First-principles data

TiN(001)/a-Ta2O5/TiN(001) MIM structure with 5.2 added oxygen atoms per nm², Ti atom (bonded to 3 O at 1.82 to 2.17 Å and 2 N at 2.09 to 2.21 Å; bonded to the added O; 1.0 Å outside the electrode's outer plane) at interstitial O (1.8 Å into the amorphous Ta2O5 from the electrode's outer plane) in a stack by r²SCAN (remark: one small model of the interface; includes a wider rearrangement of the stack) → Bader atomic charge QB(Ti) in the electronic ground state 2.17 e
chlorinated rutile TiO2(110), with 2.6 terminal Cl and 2.6 bridging Cl per nm², surface Ti atom (bonded to 5 O, and to O of the adsorbate; 2.5 Å below the adsorbate-free surface's top heavy atom) beside intact adsorbed EtOH, areal coverage of 0.87 per square nanometer by r2SCAN on r2SCAN+rVV10 geometries → Bader effective charge of titanium in the ground state 2.34 e
4H-silicon carbide, Si-site Ti neighboring a C vacancy defect, 4H polytype, charge +2, on the C site with 4 Si at 1.88 to 1.90 Å and the Si site with 4 C at 1.88 to 1.89 Å, atom: Ti with 3 C at 1.99 to 2.04 Å, part of the defect by r²SCAN (remark: the vacancy's electrons may be shared out unevenly) → ground-state partial charge on titanium from Bader analysis 1.68 e
monoclinic ZrO2 in P21/c, Ge on Zr's site next to Ti on Zr's site, charge 0, atom: Ti with 6 O at 1.84 to 2.31 Å, part of the defect by r²SCAN → ground-state partial charge on titanium from Bader analysis 2.30 e
junction of amorphous HfO2 and amorphous SiO2 between TiN(001) slabs with its oxygen content raised by 1.7 atoms per square nanometer, Ti atom (bonded to 6 N at 2.05 to 2.13 Å; 3.1 Å from the defect's centre; 2.1 Å into the electrode from the electrode's outer plane against the amorphous HfO2) at interstitial H (1.0 Å outside the electrode's outer plane against the amorphous HfO2) in a stack by r²SCAN (remark: one small model of the interface; the stack has a lower, rebuilt form) → Bader atomic charge QB(Ti) in the electronic ground state 1.85 e